First-principles data

At the DFT (PBEsol) level, a S substitutional on Se (site 1 of 3) in monoclinic Hg4Zn2Se3Te3 in Pm (site fraction 1/6) shows a calculated energy gap between occupied and unoccupied states of 0.000 eV.
According to DFT (PBEsol), a neutral Se vacancy defect (site 2 of 5) in triclinic Pb5SnSSe5 in P1 (36-atom supercell) has a calculated energy gap between occupied and unoccupied states of 0.169 eV.
At the DFT (PBEsol) level, a neutral Ga vacancy defect (site 1 of 4) in orthorhombic Ga7AsSb6 in Imm2 (28-atom supercell) shows a calculated energy gap between occupied and unoccupied states of 0.000 eV.
According to r2SCAN0, a neutral Cs vacancy defect in trigonal CsPbIrH6 in P3m1 (72-atom supercell) has a calculated energy gap between occupied and unoccupied states of 1.749 eV, a net spin magnetization integrated over the cell of 1 μ_B and a maximum atom-resolved spin moment of 0.155 μ_B.
According to HSE06 hybrid DFT, triclinic ZnBiO3 in P-1 has a calculated energy gap between occupied and unoccupied states of 2.194 eV.
At the DFT-LDA level, an As substitutional on Se (next to 1 Hg and 3 Zn) in rhombohedral HgZn3Se2Te2 in R3m (with 12.5% arsenic) shows a calculated energy gap between occupied and unoccupied states of 0.000 eV.
At the r2SCAN+D3(BJ)-ATM level, a Te substitutional on Bi in cubic Y4Sb3Bi in Pm-3m (site fraction 1/4) shows a calculated energy gap between occupied and unoccupied states of 0.000 eV.
According to B1WC, V substituting for S in GaS in R-3m (25% V) (remark: doubtful: the moment doesn't fit the electron count, so bands are partly filled on this k-mesh) has a calculated energy gap between occupied and unoccupied states of 0.000 eV, a net spin magnetization integrated over the cell of 2 μ_B and a maximum atom-resolved spin moment of 1.753 μ_B.